Calculated properties

- amorphous In-Ga-Zn oxide (In:Ga:Zn = 1:3:2), O atom (bonded to 2 Ga and 1 Zn; to 1 In, 2 Ga and 1 Zn without the defect; 2.48 Å from the defect) at an O vacancy holding two H (charge 0; as two H on metals; the missing O was bonded to 2 In and 1 Ga; nearest metals In at 1.8 Å, Ga at 1.8 Å, In at 2.3 Å, Ga at 3.1 Å and Ga at 3.2 Å): LAK on r2SCAN geometries (remark: such values missed their lab check; a learned potential made the glass) ¹⁷O QCC (C_Q) 4.01 MHz
- amorphous phase of InGaZnO4 (270 K/ps quench), O atom (bonded to 1 In, 2 Ga and 1 Zn at 1.90 to 2.27 Å), defect-free, quenched sample 7: LAK on r2SCAN geometries (remark: such values missed their lab check; a learned potential made the glass; the sign means little, as η is near 1) ¹⁷O QCC (C_Q) -1.99 MHz
- a-In-Zn-O (cation ratio In:Zn = 1:3), O atom (bonded to 4 Zn; 2.99 Å from the defect) at interstitial H (charge -1; as a hydroxyl; nearest metals Zn at 2.4 Å, In at 2.5 Å, Zn at 2.6 Å, In at 2.6 Å and Zn at 2.8 Å): r²SCAN (remark: such values missed their lab check; a learned potential made the glass; metals trap two of the electrons, and in HSE06 such forms are almost never as stable as charge +1; includes a lasting rearrangement of the glass) ¹⁷O QCC (C_Q) 2.40 MHz, asymmetry parameter η of the electric field gradient tensor 0.28
- amorphous In2O3 (a-In2O3), O atom (bonded to 3 In at 2.10 to 2.14 Å), defect-free, quenched sample 2: r²SCAN (remark: such values missed their lab check; a learned potential made the glass) ¹⁷O QCC (C_Q) 4.99 MHz, asymmetry parameter η of the electric field gradient tensor 0.18